{"compound": "MoZrC2", "space_group": "P3m1", "method": "DFT (PBEsol)", "ΔE_f [eV per atom]": -0.02}
{"compound": "HfMoN2", "space_group": "P4/mmm", "method": "DFT (PBE)", "calculated density [g/cc]": 11.47, "mean nearest-neighbor separation [angstrom]": 2.214, "a [angstrom]": 3.131, "unit cell dimension c [angstrom]": 4.465, "mean bond length between the Hf site and its 6 nearest neighbours [angstrom]": 2.220}